Calculated properties

compound	symmetry	system	functional	remark	result
Ag$_{0.375}$Cu$_{0.625}$GaS$_2$	I$\bar{4}$2d	disordered solid solution	r2SCAN meta-GGA	-	ΔE$_f$ -0.67 eV/atom
tetragonal Ag$_3$CuIn$_4$Te$_8$	P$\bar{4}$	(001) slab, a half layer of AgIn termination above 2 Te, AgIn, 2 Te and CuIn	r2SCAN+rVV10	-	surface energy averaged over both terminations 0.56 J/m2; tensile surface stress averaged over both faces and all in-plane directions 0.9 N/m
tetragonal Cd$_2$SnGeP$_4$	I$\bar{4}$	antisite tin on the germanium sublattice, under the most favorable growth conditions for the defect	r2SCAN with HSE06 band edges	-	E$_f$(q = +2, E$_F$ = E$_{VBM}$) 0.94 eV; E$_f$(q = 0, E$_F$ = E$_{VBM}$) 0.07 eV
NbW4Mo3	Pmmm	(001) surface, ending in NbW over WMo and, on the other side, ending in WMo over WMo and WMo	r2SCAN meta-GGA	-	surface energy averaged over both terminations 3.14 J/m2; tensile surface stress averaged over both faces and all in-plane directions 3.9 N/m
Na2PdO3	C2/m	(131) surface, ending in O over Na2PdO	r2SCAN meta-GGA	-	E$_{surf}$ 1.04 J/m2
monoclinic HfZrO$_4$ (HZO)	Pc	pair made of an oxygen-site vacancy and lanthanum incorporated on the hafnium sublattice, atomically ordered alloy	HSE06 hybrid DFT	shallow levels aren't counted	highest thermodynamically stable charge state 2 e; min. stable charge state -3 e
orthorhombic Mg$_2$Au$_3$Al	Cmmm	(010) slab, Mg termination above Au	r2SCAN meta-GGA	-	out-of-plane displacement of outer magnesium atoms (positive away from the slab centre) 0.00 Å
4H-SiC	P63mc	O on C's site next to O on C's site	r2SCAN meta-GGA	O_C–O_C(+4) may not be converged	E(+4/+2) - E$_{VBM}$ 0.26 eV
AlN (aluminum nitride)	-	pair made of the nitrogen self-interstitial and boron incorporated on the aluminum sublattice	HSE06 hybrid DFT	-	E(+3/+2) - E$_{VBM}$ 0.38 eV; E$_{CBM}$ - E(+3/+2) 5.22 eV; E(+2/+1) - E$_{VBM}$ 1.27 eV; E$_{CBM}$ - E(+2/+1) 4.33 eV; E(+1/0) - E$_{VBM}$ 1.63 eV; E$_{CBM}$ - E(+1/0) 3.97 eV
orthorhombic lanthanum scandate	Pnma	chlorine incorporated on the oxygen sublattice, 4c site at fractional coordinates (0.47, 0.25, 0.6), growth optimized for forming this defect	r2SCAN with HSE06 band edges	further charges may be stable	E$_f$(q = +1, E$_F$ = E$_{VBM}$) -2.04 eV
cubic Ti$_4$ON$_3$	Pm$\bar{3}$m	(210) slab, TiN (out of Ti$_2$ON) termination above Ti$_2$N$_2$ and, on the other side, TiO (out of Ti$_2$ON) termination above Ti$_2$N$_2$	r2SCAN meta-GGA	-	surface energy averaged over both terminations 2.15 J/m2; tensile surface stress averaged over both faces and all in-plane directions 2.4 N/m
monoclinic YSc$_3$O$_6$	P2$_1$/m	oxygen self-interstitial	HSE06 hybrid DFT	further charges may be stable	E(0/-2) - E$_{VBM}$ 2.39 eV; E$_{CBM}$ - E(0/-2) 1.88 eV